First-principles data

Pt5 Te1 Zn1 (P4/mmm, No. 123) | HSE06 | calculated bandgap 0.0 eV